{"formula": "a free-standing (112) film of 8 cation layers cut from tetragonal (P42/nmc) ZrO2", "case": "indexed on a 3.6 × 3.6 × 5.2 Å cell, with 1 × (O replaced by 2 F) on each face per 37 Å² cell", "xc": "r²SCAN+rVV10", "remark": "not checked against measurements; it may have no barrier to the lower form; only metastable", "mean cation Bader charge Q_B in cation layer 1 from the surface, averaged over the upper and lower faces [e]": 2.69, "mean cation Bader charge Q_B in cation layer 2 from the surface, averaged over the upper and lower faces [e]": 2.67, "mean cation Bader charge Q_B in cation layer 3 from the surface, averaged over the upper and lower faces [e]": 2.69, "mean cation Bader charge Q_B in cation layer 4 from the surface, averaged over the upper and lower faces [e]": 2.68}
{"formula": "a free-standing (100) film of 6 cation layers cut from polar orthorhombic (Pca21) Hf0.5Zr0.5O2", "case": "polar axis c, Hf and Zr in alternate planes, with 2 HF taken up on each face per 26 Å² cell", "xc": "r²SCAN+rVV10", "remark": "not checked against measurements", "average cation Bader charge in cation layer 1 (counted from the positive polar surface) [e]": 2.72, "average cation Bader charge in cation layer 2 (counted from the positive polar surface) [e]": 2.67, "average cation Bader charge in cation layer 3 (counted from the positive polar surface) [e]": 2.67, "average cation Bader charge in cation layer 4 (counted from the positive polar surface) [e]": 2.67, "average cation Bader charge in cation layer 5 (counted from the positive polar surface) [e]": 2.67, "average cation Bader charge in cation layer 6 (counted from the positive polar surface) [e]": 2.72}
{"formula": "slab model of the monoclinic HfO2 (010) surface (P21/c, free-standing, 8 cation layers)", "case": "bare", "xc": "r²SCAN+rVV10", "remark": "not checked against measurements", "mean cation Bader charge Q_B in cation layer 1 from the surface, averaged over the upper and lower faces [e]": 2.61, "mean cation Bader charge Q_B in cation layer 2 from the surface, averaged over the upper and lower faces [e]": 2.64, "mean cation Bader charge Q_B in cation layer 3 from the surface, averaged over the upper and lower faces [e]": 2.65, "mean cation Bader charge Q_B in cation layer 4 from the surface, averaged over the upper and lower faces [e]": 2.65}